crystal & space group & system & theory & calculated smallest direct gap [eV] & observed \\
\hline
anatase titanium dioxide & - & +0.8% equibiaxial strain in (001) & hybrid DFT (HSE06) & 3.857 & unstrained TiO2 (anatase, I41/amd): smallest direct gap 3.5 eV \\
BiZnLiF$_6$ & P3, No. 143 & - & SCAN+rVV10 & 5.566 & - \\
In$_2$ScYN$_4$ & P2/m, No. 10 & +1.2% equibiaxial strain in (001) & r2SCAN0 & 4.011 & - \\
beta-silicon nitride & - & +1.12% [0001]/[1$\bar{1}$00] shear strain & DD-RSH-CAM & 7.231 & unstrained Si3N4 (γ, spinel, Fd-3m): band gap 5.05 eV (direct) \\
Al$_4$ZnCdO$_8$ & R3m, No. 160 & - & N12-SX & 4.474 & - \\
In$_8$NP$_7$ & P$\bar{4}$m2, No. 115 & - & hybrid DFT (HSE06) & 0.706 & - \\
Mg3ZnO4 & Cmmm & +3.6% biaxial strain in the (001) plane & SCAN0 & 5.984 & - \\
CdN$_6$ & C2, No. 5 & P = 5 GPa & DFT-PBEsol & 1.773 & - \\